Calculated properties

spinel magnesium indium sulfide was studied in DFT (PBEsol) (remark: doubtful), where its harmonic average of the effective mass of holes over crystal directions equals 0.725 m₀. Within DFT (r2SCAN), zirconium silicate (ZrSiO4) (P21/c, No. 14) is found to have an E_form of -3.14 eV/atom. When ZrSiO4 (zircon, I41/amd) is measured, the formation enthalpy is -2033.4 kJ/mol (298 K). Within DFT (PBEsol), LaBiTi2O6 (P4/mmm, No. 123) is found to have a D_calc of 7.403 g cm⁻³, a mean NN distance of 2.115 Å, a cell parameter a of 3.906 Å, a cell length c of 7.933 Å and a mean bond length between the Ti site and its 6 nearest neighbours of 1.966 Å. Within rVV10, ScGe2SbTe5 (P3m1, No. 156) (biaxial ε_∥ = -0.8%, (0001) plane) is found to have a cell parameter a of 4.250 Å, a cell length c of 17.39 Å, a D_calc of 5.799 g cm⁻³, a mean NN distance of 2.954 Å, a min. Te–1NN distance of 2.916 Å and a d_max from Te to its first coordination shell of 3.170 Å. Within DFT-LDA, B2 MnHg (remark: doubtful: it includes the strain energy of another functional's geometry) is found to have an E_form of 0.51 eV/atom. In the lab, it shows a formation enthalpy of -1 kcal/mol, or -0.0217 eV/atom. Within DFT (PBE), MoSeTe (P-6m2, No. 187) is found to have an electron effective mass m* of 0.70 m₀. Within Stillinger-Weber (force field), Cd2HgS2Te (P3m1, No. 156) is found to have a bulk modulus of 53 GPa. Within DFT (PBE), ordered Sn0.4Si0.6C (P3m1, No. 156) is found to have an electron effective mass m* of 0.40 m₀. Within DFT (r2SCAN), CuAu-ordered GaAs0.5Sb0.5 is found to have a calculated direct gap E_g,dir of 0.263 eV. Experiment gives GaAs0.5Sb0.5 (alloy, F-43m) a band gap of 0.81 eV. Within PET-OMat-S (machine-learned potential), Pb6S5Se (C2/m, No. 12) (biaxial ε_∥ = +1.5%, (001) plane) is found to have a total energy per atom referenced to zero strain of 3.003 meV atom⁻¹ and an average in-plane stress (tensile positive) of 1.151 GPa. Within DFT (r2SCAN), copper(I) sulfide (Cu2S) (Pn-3m, No. 224) is found to have a D_calc of 4.466 g cm⁻³, a mean NN distance of 2.126 Å, a cell parameter a of 4.910 Å and a mean bond length between the S site and its 4 nearest neighbours of 2.126 Å. Experiment gives Cu2S (orthorhombic) a density of 5.6 g/cm³ (298 K). L12 MnNi3 (Pm-3m, No. 221) was studied in LDA (VWN), where its magnetic moment per atom equals 1.10 μB/atom. When it is measured, the saturation moment per atom is 1.1 μB (Cu3Au type, 0 K, ordered state). NbSTe (P3m1) (P3m1 order with 20% unlike pairs) was studied in PBE+D3(BJ), where its D_calc equals 6.468 g cm⁻³, its mean NN distance equals 2.595 Å, its cell parameter a equals 3.448 Å and its cell length c equals 25.19 Å. TiSiO4 (P-421m) (on the lattice of GeSiO4) was studied in r2SCAN+D3(BJ)-ATM, where its bulk modulus equals 352 GPa. Within PET-OMat-S (machine-learned potential), InBSb2 (R3m, No. 160) (remark: without LO-TO splitting) is found to have a top zone-centre optical mode of 492 1/cm. ordered Zn0.5Cd0.5Te (P-4m2, No. 115) (biaxial ε_∥ = +3.6%, (001) plane) was studied in DFT-LDA, where its total energy per atom referenced to zero strain equals 12.04 meV atom⁻¹ and its average in-plane stress (tensile positive) equals 1.806 GPa.